Simulation summary

compound & symmetry & functional & result \\
\hline
Rh$_2$TcTi$_3$ & P4/mmm & r²SCAN & unscreened plasma frequency 4.24 eV; Fermi velocity v$_F$ (rms) 4.14 ×10⁵ m/s; resistivity–mean free path product (ρλ) 11.9 ×10⁻¹⁶ Ω m²; minimum plasma energy ħω_p 3.30 eV; maximum plasma energy ħω_p 4.63 eV; ρλ product along the best axis 10.0 ×10⁻¹⁶ Ω m² \\
CuFeRh$_2$ & Fm$\bar{3}$m & r²SCAN & unscreened plasma frequency 3.02 eV; Fermi velocity v$_F$ (rms) 2.50 ×10⁵ m/s; resistivity–mean free path product (ρλ) 15.6 ×10⁻¹⁶ Ω m² \\
V4MoS8 & P63/mmc & r²SCAN & unscreened plasma frequency 0.73 eV; Fermi velocity v$_F$ (rms) 2.50 ×10⁵ m/s; resistivity–mean free path product (ρλ) 247 ×10⁻¹⁶ Ω m²; minimum plasma energy ħω_p 0.63 eV; maximum plasma energy ħω_p 0.91 eV; ρλ product along the best axis 179 ×10⁻¹⁶ Ω m² \\
Sc$_2$TiZr$_4$ & R3m & r²SCAN & unscreened plasma frequency 2.78 eV; Fermi velocity v$_F$ (rms) 2.60 ×10⁵ m/s; resistivity–mean free path product (ρλ) 18.2 ×10⁻¹⁶ Ω m²; minimum plasma energy ħω_p 1.91 eV; maximum plasma energy ħω_p 3.12 eV; ρλ product along the best axis 14.7 ×10⁻¹⁶ Ω m² \\